| Crystal | Space group | Case | Functional | Result | experimental value |
|---|---|---|---|---|---|
| iron thiochromite (FeCr₂S₄) | C2/m | at 3 gigapascals | AM05 | DOS within ~0.2 eV of EF 0.723 states/eV per atom | - |
| β-tantalum hemihydride | - | - | DFT-r2SCAN | heat of formation -0.18 eV/atom | Ta2H (phase not stated): formation enthalpy = -32.6 kJ/mol (single crystal, 298 K) |